Simulation summary

Compound & Space group & Theory & Result \\
\hline
InAl2N3 & Cc & DFT-r2SCAN & gap slope with pressure 27.9 meV/GPa; calculated gap slope with log volume -5.14 eV; calculated least direct gap slope with log volume -5.63 eV; hydrostatic bulk modulus 184 GPa \\
CaPtIn$_3$ & #62 & DFT-r2SCAN & resistivity times mean free path along worst axis 59.9 ×10⁻¹⁶ Ω m² \\